Calculated properties

* wurtzite AlN [P63mc], K on Al's site, charge -1, spin 1/2, about Cs symmetry, nucleus: Al with 4 N at 1.88 to 1.91 Å, 3.19 Å from the atom with the most spin: PBEsol on HSE06 geometries ²⁷Al CQ 2.44 MHz, N↑ − N↓ in the atom's Voronoi cell 0.000 electrons
* α-aluminum(III) oxide, (Cl_O–Ge_Al) defect complex, charge -1, spin 1/2, about C1 symmetry, nucleus: Al with 6 O at 1.87 to 2.06 Å, 2.82 Å from the atom with the most spin: HSE ²⁷Al CQ 3.03 MHz, nuclear quadrupole coupling asymmetry η 0.15, N↑ − N↓ in the atom's Voronoi cell 0.064 electrons, PAW-sphere s spin population of the atom 0.005 electrons, p contribution to the site's PAW-sphere spin magnetisation 0.009 electrons, Nd↑ − Nd↓ in the atom's PAW sphere 0.007 electrons